DFT results

| formula | space group | case | functional | result | experimental value |
|---|---|---|---|---|---|
| Bi2Sb2Te3 | R-3m, rhombohedral | - | r²SCAN+rVV10 | density 7.42 g/cm³; cohesive energy 2.70 eV/atom; states at Fermi level 0.035 per eV per atom | - |
| Rb3Rh2I9 | R-3c | - | vdW-DF-cx | density 5.07 g/cm³; energy above competing phases 34 meV/atom | - |
| Ni19Ta4Ti3Te2 | P-4m2, tetragonal | - | r²SCAN | density 9.77 g/cm³; energy above competing phases 53 meV/atom; cohesive energy 5.33 eV/atom; states at Fermi level 0.43 per eV per atom | - |
| V4CaO9 | P4/n, tetragonal | - | r²SCAN+U | density 3.73 g/cm³; energy above competing phases 8 meV/atom | - |
| CaSnSe2 | I41/amd | - | r²SCAN+rVV10 | density 4.95 g/cm³; cohesive energy 4.14 eV/atom | - |
| Ba3PdO4 | Pmmm | - | r²SCAN | density 6.54 g/cm³; energy above competing phases 0 meV/atom; cohesive energy 5.03 eV/atom | - |
| Ti4C3 | Pm-3m, cubic | - | r²SCAN | density 4.74 g/cm³; energy above competing phases 127 meV/atom; cohesive energy 6.76 eV/atom; states at Fermi level 0.17 per eV per atom | - |
| BeCs2SiTe4 | C2, monoclinic | - | r²SCAN+rVV10 | density 4.50 g/cm³; energy above competing phases 0 meV/atom; cohesive energy 3.28 eV/atom | - |
| Ag | Fm-3m, cubic | - | r²SCAN | density 10.36 g/cm³; cohesive energy 2.87 eV/atom; states at Fermi level 0.259 per eV per atom | density = 10.5 g/cm³ (pure), cohesive energy = 3 eV per atom (fcc) |
| Li4CaLaSbTe2Se | P3m1 | - | r²SCAN+rVV10 | density 4.26 g/cm³; energy above competing phases 55 meV/atom; cohesive energy 3.77 eV/atom | - |
| KY4Ge5 | Cmcm | - | GGA-PBEsol | density 5.34 g/cm³; energy above competing phases 33 meV/atom; states at Fermi level 0.52 per eV per atom | - |
| Ta2Se3 | P21/m, monoclinic | - | r²SCAN | density 9.77 g/cm³; energy above competing phases 19 meV/atom; cohesive energy 5.55 eV/atom; states at Fermi level 0.38 per eV per atom | density = 10.04 g/cm³ (Mo2S3 type, X-ray density, X-ray diffraction) |
| C40 TaSi2 | P6222 | - | r²SCAN+rVV10 | density 9.16 g/cm³; energy above competing phases -122 meV/atom; cohesive energy 6.48 eV/atom; states at Fermi level 0.31 per eV per atom | density = 9140 kg/m³ (C40) |
| CaBe2Ge2-type Ir2HoSi2 | - | - | r²SCAN | density 12.24 g/cm³; energy above competing phases 29 meV/atom; states at Fermi level 0.43 per eV per atom | - |
| Nb8NaC6S4 | P2/m, monoclinic | - | r²SCAN | density 5.92 g/cm³; cohesive energy 6.71 eV/atom; states at Fermi level 0.114 per eV per atom | - |
| Zr4Ge3 | I-43d, cubic | - | r²SCAN | density 6.98 g/cm³; energy above competing phases 66 meV/atom; cohesive energy 5.76 eV/atom; states at Fermi level 0.72 per eV per atom | - |
| V | Pm-3m, cubic | spin polarisation off | r²SCAN | density 6.32 g/cm³; cohesive energy 4.62 eV/atom; states at Fermi level 1.609 per eV per atom | V (Im-3m): density = 6.09 g/cm³ (298 K, X-ray density), cohesive energy = 5.31 eV per atom (tabulated as surface binding energy, taken equal to cohesive energy) |
| Th3AsSe2 | Immm, orthorhombic | - | r²SCAN | density 9.68 g/cm³; energy above competing phases 0 meV/atom; cohesive energy 5.98 eV/atom; states at Fermi level 0.67 per eV per atom | - |
| SrBeBiH | P-3m1 | - | r²SCAN | density 6.22 g/cm³; energy above competing phases 23 meV/atom; cohesive energy 3.12 eV/atom | - |
| Sr6PbZrB6O18 | R-3, rhombohedral | - | r²SCAN+rVV10 | density 4.69 g/cm³; energy above competing phases 13 meV/atom; cohesive energy 6.45 eV/atom | - |
| stibiotantalite (TaSbO4) | - | - | r²SCAN | density 7.49 g/cm³; energy above competing phases -35 meV/atom; cohesive energy 6.07 eV/atom | density = 7.5 g/cm³ (stibiotantalite, single crystal, specific gravity) |
| BeNi2Si | Pmn21, orthorhombic | - | r²SCAN | density 6.48 g/cm³; energy above competing phases 66 meV/atom; cohesive energy 4.90 eV/atom; states at Fermi level 0.31 per eV per atom | - |
| BiHf15O32 | P1 | - | r²SCAN | density 10.05 g/cm³; energy above competing phases 19 meV/atom; cohesive energy 7.54 eV/atom | - |
| Ti15AlO32 | I-4m2, tetragonal | - | r²SCAN | density 3.85 g/cm³; energy above competing phases 33 meV/atom; cohesive energy 6.68 eV/atom | - |